Computed values

ScMg12 (I4/mmm, No. 139) by HSE (remark: doubtful: it includes the strain energy of another functional's geometry) → E_form 0.0 eV atom⁻¹
zirconium monosulfide (I4_1md, No. 109), W_Zr, 1 in every 18 substituted by r²SCAN+D3(BJ)-ATM → ΔE_sub 4.5 eV
Pt5S4 (P2_1/c, No. 14) by PET-MAD-S 1.6 (machine-learned potential) → elastic Debye temperature θ_D 302.0 K
ThIn2PbTe4 (P2/m), I substituting for Te (next to 3 In, 2 Pb and 1 Th), 1 in 16 by r²SCAN+rVV10 (remark: doubtful: it includes the strain energy of another functional's geometry) → ΔE_sub 0.1 eV
CoCuAl2 (Cmme) by WC → computed E_g 0.0 eV
InSn2Te3 (P-3m1) by GGA-PBEsol → E_form -0.3 eV atom⁻¹
MoSeTe (P6_3mc, No. 186) by GW (G0W0 from r²SCAN) → computed largest gap near E_F 0.982 eV, computed electronic gap between occupied and empty levels 0.982 eV
NiCo3Mn4 (Fmm2, No. 42) by HSE → V/N 10 Å3/atom